| Compound | System | Method | Remark | Stable charge across the gap of amorphous InGaZnO4 [e] |
|---|---|---|---|---|
| substitutional silicon (Si_Ga) near the interface in an amorphous SiO2-on-InGaZnO4 stack, both layers amorphous | 1.8 Å into the amorphous InGaZnO4 from interface 2, at a site bonded to 5 O | HISS | one site in one model; shallow levels aren't counted | 1 |